Calculated properties

amorphous In-Ga oxide (In:Ga = 1:5), Ga atom (with a share of the trapped electrons; neighbours O at 1.91, 1.92, 1.99 and 2.01 Å; nearest metal Ga at 2.80 Å; 1.83 Å from the defect) at an O vacancy holding one H (charge -1; as H on metal; the missing O was bonded to 4 Ga; nearest metals Ga at 1.4 Å, Ga at 1.8 Å, Ga at 2.3 Å, Ga at 2.5 Å and Ga at 3.3 Å) / LAK ΔSCF on r2SCAN geometries (remark: not checked against measurements; a learned potential made the glass; it may ionize in a larger cell; metals trap two of the electrons, and in HSE06 such forms are almost never as stable as charge +1; without the cell's charged background, about 0.2 eV higher per unit of positive charge) / XPS chemical shift ΔE_b of the Ga 2p level relative to its mean in the defect-free film -0.89 eV
amorphous In-Ga-Zn oxide (In:Ga:Zn = 2:3:1), Ga atom (with a share of the trapped electrons; neighbours O at 1.96, 1.96 and 1.99 Å; nearest metal Zn at 2.32 Å; 2.84 Å from the defect) at interstitial H (charge -1; as a hydroxyl; nearest metals In at 2.6 Å, Ga at 2.8 Å, In at 2.9 Å, Ga at 3.0 Å and In at 3.1 Å) / LAK ΔSCF on r2SCAN geometries (remark: not checked against measurements; a learned potential made the glass; metals trap two of the electrons, and in HSE06 such forms are almost never as stable as charge +1; includes a lasting rearrangement of the glass; without the cell's charged background, about 0.2 eV higher per unit of positive charge) / XPS chemical shift ΔE_b of the Ga 2p level relative to its mean in the defect-free film -0.58 eV
amorphous In-Ga-Zn oxide (In:Ga:Zn = 1:1:2), Ga atom (with a share of the trapped electrons; neighbours O at 1.92, 1.94 and 1.95 Å; nearest metal Zn at 2.51 Å; 1.69 Å from the defect) at an O vacancy holding one H (charge -1; as H on metal; the missing O was bonded to 1 Ga and 2 Zn; nearest metals Zn at 1.6 Å, Ga at 1.7 Å, Zn at 2.1 Å, Zn at 3.2 Å and Ga at 3.3 Å) / r2SCAN ΔSCF (remark: not checked against measurements; a learned potential made the glass; it may ionize in a larger cell; metals trap two of the electrons, and in HSE06 such forms are almost never as stable as charge +1; without the cell's charged background, about 0.2 eV higher per unit of positive charge) / XPS chemical shift ΔE_b of the Ga 2p level relative to its mean in the defect-free film -0.85 eV
amorphous InGaZnO4 (cooled at 3 K/ps), Ga atom (neighbours O at 1.81, 1.84, 1.86 and 1.88 Å; nearest metal Zn at 2.95 Å), defect-free, quenched sample 6 / LAK ΔSCF on r2SCAN geometries (remark: not checked against measurements; a learned potential made the glass) / XPS chemical shift ΔE_b of the Ga 2p level relative to its mean in the defect-free film 0.07 eV
amorphous In-Ga-Zn oxide (In:Ga:Zn = 1:4:1), Ga atom (with a share of the trapped electrons; neighbours O at 1.87, 1.89 and 2.09 Å; nearest metal Zn at 2.47 Å; 1.49 Å from the defect) at an O vacancy (charge 0; the missing O was bonded to 1 In, 2 Ga and 1 Zn; nearest metals Ga at 1.5 Å, Zn at 1.7 Å, Ga at 2.3 Å, In at 2.3 Å and Ga at 3.5 Å) / LAK ΔSCF on r2SCAN geometries (remark: not checked against measurements; a learned potential made the glass) / XPS chemical shift ΔE_b of the Ga 2p level relative to its mean in the defect-free film -0.69 eV
amorphous In-Ga-Zn-O (In:Ga:Zn = 5:1:6), Ga atom (neighbours O at 1.79, 1.81, 1.89 and 1.92 Å; nearest metal Zn at 2.66 Å), no defects, quench #6 / HSE06 ΔSCF on r2SCAN geometries (remark: not checked against measurements; a learned potential made the glass) / XPS chemical shift ΔE_b of the Ga 2p level relative to its mean in the defect-free film -0.19 eV
non-crystalline Ga₂O₃, Ga atom (neighbours O at 1.95, 2.00, 2.09, 2.32 and 2.34 Å; H at 1.55 Å; nearest metal Ga at 3.07 Å; 1.55 Å from the defect) at interstitial H (charge -1; as H on metal; nearest metals Ga at 1.6 Å, Ga at 2.8 Å, Ga at 2.9 Å, Ga at 3.0 Å and Ga at 3.2 Å) / r2SCAN ΔSCF (remark: not checked against measurements; a learned potential made the glass; usually not the lowest form at this charge; without the cell's charged background, about 0.2 eV higher per unit of positive charge) / XPS chemical shift ΔE_b of the Ga 2p level relative to its mean in the defect-free film -0.11 eV
pseudomorphic Al0.25Ga0.75N on GaN(0001), Ga atom (bonded to 3 N at 1.97 to 2.08 Å and 1 Ga at 2.66 Å; 1.8 Å from the defect's centre; 6.1 Å into the GaN from the interface at the Ga face (0001) of GaN) at an N vacancy (charge -1; 6.2 Å into the GaN from the interface at the N face (000-1) of GaN) in a stack / PBEsol ΔSCF on HSE06 geometries (remark: atoms' shifts narrowly missed their lab check; one small model of the interface; the alloy is an ordered stand-in) / Ga 2p XPS chemical shift relative to the average binding energy inside defect-free GaN -0.78 eV / initial-state component of the Ga 2p binding-energy shift, referenced to the average peak position inside the pristine GaN -0.28 eV / contribution of final-state effects to the gallium 2p XPS peak shift from the mean position inside the GaN without the defect -0.50 eV
amorphous Ga-Zn-O with Ga:Zn = 5:1, Ga atom (neighbours O at 1.85, 1.90 and 1.92 Å; H at 1.53 Å; nearest metal Zn at 2.90 Å; 1.53 Å from the defect) at an O vacancy holding two H (charge +2; as one H on metal and a hydroxyl; the missing O was bonded to 3 Ga; nearest metals Ga at 1.6 Å, Ga at 2.6 Å, Ga at 3.0 Å, Ga at 3.3 Å and Ga at 3.3 Å) / HSE06 ΔSCF on r2SCAN geometries (remark: not checked against measurements; a learned potential made the glass; without the cell's charged background, about 0.2 eV higher per unit of positive charge) / XPS chemical shift ΔE_b of the Ga 2p level relative to its mean in the defect-free film 0.19 eV
amorphous Ga-Zn oxide (Ga:Zn = 1:1), Ga atom (with a share of the trapped electrons; neighbours O at 1.88 and 1.92 Å; H at 1.69 Å; nearest metal Ga at 2.47 Å; 1.09 Å from the defect) at an O vacancy holding one H (charge -1; as H on metal; the missing O was bonded to 2 Ga and 2 Zn; nearest metals Ga at 1.1 Å, Ga at 1.7 Å, Zn at 2.3 Å, Zn at 2.4 Å and Zn at 3.5 Å) / HSE06 ΔSCF on r2SCAN geometries (remark: not checked against measurements; a learned potential made the glass; metals trap two of the electrons; without the cell's charged background, about 0.2 eV higher per unit of positive charge) / XPS chemical shift ΔE_b of the Ga 2p level relative to its mean in the defect-free film -0.26 eV
zincblende GaP, Y incorporated on the Ga sublattice, charge 0, atom: Ga with 4 P at 2.36 Å, 5.4 Å from the defect / PBEsol ΔSCF on r2SCAN geometries (remark: such values missed their lab check, which had only other elements; one k-point can split like atoms by about 0.3 eV) / Ga 2p core-level shift relative to the perfect crystal 0.02 eV
amorphous In-Ga-O with In:Ga = 3:1, Ga atom (neighbours O at 1.82, 1.88 and 1.94 Å; H at 1.55 Å; nearest metal In at 2.75 Å; 1.55 Å from the defect) at interstitial H (charge -1; as H on metal; nearest metals Ga at 1.6 Å, In at 2.3 Å, In at 3.0 Å, Ga at 3.4 Å and In at 3.5 Å) / r2SCAN ΔSCF (remark: not checked against measurements; a learned potential made the glass; usually not the lowest form at this charge; includes a lasting rearrangement of the glass; without the cell's charged background, about 0.2 eV higher per unit of positive charge) / XPS chemical shift ΔE_b of the Ga 2p level relative to its mean in the defect-free film -0.21 eV
amorphous In-Ga-O with In:Ga = 1:2, Ga atom (neighbours O at 1.78, 1.82, 1.86 and 1.87 Å; nearest metal In at 3.04 Å), no defects, quench #8 / HSE06 ΔSCF on r2SCAN geometries (remark: not checked against measurements; a learned potential made the glass) / XPS chemical shift ΔE_b of the Ga 2p level relative to its mean in the defect-free film -0.44 eV
amorphous HfO2 on amorphous InGaZn4O7, Ga atom (bonded to 4 O at 1.82 to 1.93 Å; 2.8 Å from the defect's centre; 0.8 Å into the amorphous InGaZn4O7 from the interface) at an O vacancy (charge +2; 0.6 Å into the amorphous InGaZn4O7 from the interface) in a stack / PBEsol ΔSCF on HSE06 geometries (remark: atoms' shifts narrowly missed their lab check; one small model of the interface; includes a wider rearrangement of the stack) / Ga 2p core-level shift with respect to the mean binding energy in the interior of a-InGaZn₄O₇ without the defect -0.06 eV / initial-state Ga 2p CLS vs. the mean line of the defect-free a-InGaZn₄O₇ interior 0.00 eV / final-state term in ΔE_B(Ga 2p), taking the interior mean of the defect-free amorphous InGaZn₄O₇ as zero -0.06 eV
slab of GaN with Si₃N₄-covered polar faces, Ga atom (bonded to 4 N at 1.87 to 1.99 Å; 3.0 Å from the defect's centre; 1.4 Å into the GaN from the interface at the N face (000-1) of GaN) at a Si dangling bond (backed by three N) (charge 0; spin moment 1 μB; 1.0 Å into the amorphous Si3N4 from the interface at the N face (000-1) of GaN) in a stack / PBEsol ΔSCF on HSE06 geometries (remark: atoms' shifts narrowly missed their lab check; one small model of the interface; the mean of any spin-split line) / Ga 2p XPS chemical shift relative to the average binding energy inside defect-free GaN 0.00 eV
amorphous InGaZnO₄ with an amorphous HfO₂ overlayer, Ga atom (bonded to 3 O at 1.83 to 1.94 Å and 1 In at 2.64 Å; 2.3 Å from the defect's centre; 6.8 Å into the amorphous InGaZnO4 from the other interface) at an O vacancy with added 2 H (charge +2; 5.1 Å into the amorphous InGaZnO4 from the interface) in a stack / PBEsol ΔSCF on HSE06 geometries (remark: atoms' shifts narrowly missed their lab check; one small model of the interface; includes a wider rearrangement of the stack; the passivant doesn't stay bonded at the defect) / Ga 2p core-level shift with respect to the mean binding energy in the interior of a-InGaZnO₄ without the defect 0.20 eV / initial-state Ga 2p CLS vs. the mean line of the defect-free a-InGaZnO₄ interior 0.78 eV / final-state term in ΔE_B(Ga 2p), taking the interior mean of the defect-free amorphous InGaZnO₄ as zero -0.58 eV
amorphous Ga-Zn-O with Ga:Zn = 1:5, Ga atom (neighbours O at 1.82, 1.82, 1.83 and 1.93 Å; nearest metal Zn at 3.04 Å; 2.48 Å from the defect) at interstitial H (charge +1; as a hydroxyl; nearest metals Ga at 2.5 Å, Zn at 2.6 Å, Zn at 2.9 Å, Zn at 2.9 Å and Zn at 3.0 Å) / LAK ΔSCF on r2SCAN geometries (remark: not checked against measurements; a learned potential made the glass; without the cell's charged background, about 0.2 eV higher per unit of positive charge) / XPS chemical shift ΔE_b of the Ga 2p level relative to its mean in the defect-free film 0.66 eV
amorphous In-Ga-Zn oxide (In:Ga:Zn = 5:1:3), Ga atom (with a share of the trapped electrons; neighbours O at 1.95, 1.98, 2.05 and 2.15 Å; nearest metal Zn at 2.75 Å; 1.56 Å from the defect) at an O vacancy with one H 3.0 Å away (charge -1; as H on metal; the missing O was bonded to 1 Ga and 2 Zn; the metals nearest to the vacant site are Ga at 1.6 Å, Zn at 1.7 Å, Zn at 2.0 Å, Zn at 3.0 Å and Zn at 3.2 Å) / LAK ΔSCF on r2SCAN geometries (remark: not checked against measurements; a learned potential made the glass; it may ionize in a larger cell; metals trap two of the electrons, and in HSE06 such forms are almost never as stable as charge +1; without the cell's charged background, about 0.2 eV higher per unit of positive charge) / XPS chemical shift ΔE_b of the Ga 2p level relative to its mean in the defect-free film -0.15 eV
amorphous In-Ga-Zn-O (In:Ga:Zn = 1:3:2), Ga atom (with a share of the trapped electrons; neighbours O at 1.87, 1.88 and 1.92 Å; nearest metal Ga at 2.39 Å; 1.69 Å from the defect) at an O vacancy (charge 0; the missing O was bonded to 2 Ga and 1 Zn; nearest metals Ga at 1.7 Å, Ga at 1.7 Å, Zn at 2.8 Å, Ga at 3.2 Å and Ga at 3.3 Å) / r2SCAN ΔSCF (remark: not checked against measurements; a learned potential made the glass) / XPS chemical shift ΔE_b of the Ga 2p level relative to its mean in the defect-free film -0.17 eV
amorphous In-Ga-Zn-O (In:Ga:Zn = 1:2:1), Ga atom (with a share of the trapped electrons; neighbours O at 1.84, 1.89 and 1.91 Å; nearest metal In at 2.85 Å; 1.7 Å from the defect) at an O vacancy (charge 0; the missing O was bonded to 1 In, 1 Ga and 1 Zn; nearest metals Ga at 1.7 Å, In at 1.8 Å, Zn at 1.9 Å, Ga at 3.7 Å and In at 4.0 Å) / LAK ΔSCF on r2SCAN geometries (remark: not checked against measurements; a learned potential made the glass) / XPS chemical shift ΔE_b of the Ga 2p level relative to its mean in the defect-free film -0.13 eV
Al₂O₃ on (0001)-oriented GaN, Ga atom (bonded to 3 N at 1.86 to 1.88 Å; 2.0 Å from the defect's centre; 4.1 Å into the GaN from the interface at the Ga face (0001) of GaN) at interstitial H (charge +1; 2.2 Å into the GaN from the interface at the Ga face (0001) of GaN) in a stack / PBEsol ΔSCF on HSE06 geometries (remark: atoms' shifts narrowly missed their lab check; one small model of the interface; the glass has partly ordered) / Ga 2p XPS chemical shift relative to the average binding energy inside defect-free GaN 1.12 eV / initial-state component of the Ga 2p binding-energy shift, referenced to the average peak position inside the pristine GaN 1.24 eV / contribution of final-state effects to the gallium 2p XPS peak shift from the mean position inside the GaN without the defect -0.12 eV
SiO₂ on (11̄00)-oriented GaN, Ga atom (bonded to 3 N at 1.97 to 2.07 Å and 1 Ga at 2.65 Å; 1.9 Å from the defect's centre; 4.5 Å into the GaN from the interface) (the higher in binding energy of 2 such) at an N vacancy (charge -1; 3.4 Å into the GaN from the interface) in a stack / r2SCAN ΔSCF on HSE06 geometries (remark: atoms' shifts narrowly missed their lab check; one small model of the interface) / Ga 2p XPS chemical shift relative to the average binding energy inside defect-free GaN -0.88 eV
amorphous In-Ga-Zn oxide (In:Ga:Zn = 3:1:2), nearest metal to an H on metal at interstitial H (charge -1) / r2SCAN ΔSCF (remark: not checked against measurements; a learned potential made the glass; without the cell's charged background, about 0.2 eV higher per unit of positive charge; some sites aren't minima in HSE06; some sites include a lasting rearrangement of the glass; most sites probably have a lower form) / mean shift in Ga 2p core-electron binding energy (ΔCEBE) across 5 sites where the atom is gallium, measured from that element's average in the defect-free film -0.04 eV / min. ΔBE(Ga 2p) (5 Ga sites, vs. mean Ga BE of the defect-free film) -0.31 eV / Ga 2p core-level shift (CLS) from the mean Ga 2p BE of the defect-free film, maximum across the 5 sites that are Ga 0.20 eV / mean shift in Zn 2p core-electron binding energy (ΔCEBE) across 13 sites where the atom is zinc, measured from that element's average in the defect-free film 0.05 eV / min. ΔBE(Zn 2p) (13 Zn sites, vs. mean Zn BE of the defect-free film) -0.36 eV / Zn 2p core-level shift (CLS) from the mean Zn 2p BE of the defect-free film, maximum across the 13 sites that are Zn 0.53 eV
wurtzite GaN [P63mc], Hg on Ga's site, charge -1, atom: Ga with 4 N at 1.89 to 1.96 Å, 3.2 Å from the defect / r2SCAN ΔSCF (remark: such values missed their lab check, which had only other elements) / Ga 2p core-level shift relative to the perfect crystal -0.52 eV / initial-state term of ΔE_B(Ga 2p) (defective minus perfect crystal) -0.50 eV / screening contribution to the Ga 2p binding-energy shift with respect to the pristine crystal -0.02 eV
amorphous Ga-Zn-O with Ga:Zn = 2:1, Ga atom (neighbours O at 1.81, 1.84, 1.87 and 1.89 Å; nearest metal Ga at 3.09 Å), no defects, quench #7 / r2SCAN ΔSCF (remark: not checked against measurements; a learned potential made the glass) / XPS chemical shift ΔE_b of the Ga 2p level relative to its mean in the defect-free film 0.03 eV
amorphous InGa₃Zn₂O₈ with an amorphous HfO₂ overlayer, Ga atom (bonded to 4 O at 1.84 to 1.87 Å; 2.4 Å from the defect's centre; 2.3 Å into the amorphous InGa3Zn2O8 from the interface) at an O vacancy with added H (charge +3; 4.2 Å into the amorphous InGa3Zn2O8 from the interface) in a stack / HSE06 ΔSCF (remark: atoms' shifts narrowly missed their lab check; one small model of the interface; includes a wider rearrangement of the stack; atoms move off their sites; the passivant doesn't stay bonded at the defect) / Ga 2p CLS vs. the same atom with the defect absent 1.05 eV
amorphous In-Ga-Zn-O (In:Ga:Zn = 3:2:1), Ga atom (neighbours O at 1.80, 1.88 and 2.01 Å; H at 1.57 Å; nearest metal In at 3.18 Å; 1.57 Å from the defect) at an O vacancy holding one H (charge -1; as H on metal; the missing O was bonded to 1 In, 1 Ga and 2 Zn; nearest metals Ga at 1.8 Å, Zn at 2.1 Å, In at 2.4 Å, Zn at 2.7 Å and Ga at 3.2 Å) / LAK ΔSCF on r2SCAN geometries (remark: not checked against measurements; a learned potential made the glass; it may ionize in a larger cell; metals trap two of the electrons, and in HSE06 such forms are almost never as stable as charge +1; without the cell's charged background, about 0.2 eV higher per unit of positive charge) / XPS chemical shift ΔE_b of the Ga 2p level relative to its mean in the defect-free film 0.31 eV
slab of Al₀.₂₅Ga₀.₇₅N with Si₃N₄-covered polar faces, Ga atom (bonded to 3 N at 1.88 to 1.89 Å; 2.3 Å from the defect's centre; 1.1 Å into the Al0.25Ga0.75N from the interface at the metal face (0001) of Al0.25Ga0.75N) at an N vacancy (charge +3; 1.2 Å into the amorphous Si3N4 from the interface at the metal face (0001) of Al0.25Ga0.75N) in a stack / PBEsol ΔSCF on HSE06 geometries (remark: atoms' shifts narrowly missed their lab check; one small model of the interface) / Ga 2p CLS vs. the same atom with the defect absent 1.80 eV / Ga 2p initial-state shift referenced to the same atom without the defect 1.95 eV / final-state contribution to the Ga 2p core-level shift relative to the same atom without the defect -0.15 eV
amorphous InGaZnO₄ with an amorphous SiO₂ overlayer, Ga atom (bonded to 4 O at 1.80 to 1.92 Å; 4.8 Å from the defect's centre; 3.7 Å into the amorphous InGaZnO4 from the interface) at an O vacancy with added N (charge +5; 0.5 Å into the amorphous InGaZnO4 from the interface) in a stack / r2SCAN ΔSCF on HSE06 geometries (remark: atoms' shifts narrowly missed their lab check; one small model of the interface; includes a wider rearrangement of the stack; an unsure alignment; atoms move off their sites; the passivant doesn't stay bonded at the defect) / Ga 2p CLS vs. the same atom with the defect absent 0.59 eV
amorphous In-Ga-O with In:Ga = 2:1, Ga atom (neighbours O at 1.83, 1.85 and 1.90 Å; H at 1.58 Å; nearest metal Ga at 3.01 Å; 1.58 Å from the defect) at an O vacancy holding two H (charge 0; as two H on metals; the missing O was bonded to 2 In and 2 Ga; nearest metals Ga at 2.0 Å, Ga at 2.0 Å, In at 2.6 Å, In at 2.6 Å and Ga at 3.5 Å) / HSE06 ΔSCF on r2SCAN geometries (remark: not checked against measurements; a learned potential made the glass) / XPS chemical shift ΔE_b of the Ga 2p level relative to its mean in the defect-free film 0.28 eV
sapphire (Al₂O₃), Cl incorporated on the O sublattice complexed with Ga incorporated on the Al sublattice, charge -1, atom: Ga with 3 O at 2.04 to 2.16 Å and 1 Cl at 2.55 Å, part of the defect / PBEsol ΔSCF on r2SCAN geometries (remark: such values missed their lab check, which had only other elements) / ΔE_B(Ga 2p) relative to Ga_Al (q = 0) -2.31 eV